{"formula": "orthorhombic ScTi4N5 (scandium titanium nitride)", "sg": "Immm", "xc": "r2SCAN", "energy of formation [eV per atom]": -1.98}
{"formula": "cubic Fe13Ge3 (iron germanide)", "sg": "Pm-3m", "xc": "r2SCAN", "energy of formation [eV per atom]": -0.03}
{"formula": "quaternary Heusler MnCoNiSn", "sg": "F-43m", "xc": "r2SCAN", "energy of formation [eV per atom]": -0.21}
{"formula": "orthorhombic Ca3Hg intermetallic", "sg": "Pnma", "observed": "formation enthalpy = -118 kJ/mol (298 K, Knudsen effusion mass spectrometry)", "xc": "r2SCAN", "energy of formation [eV per atom]": -0.35}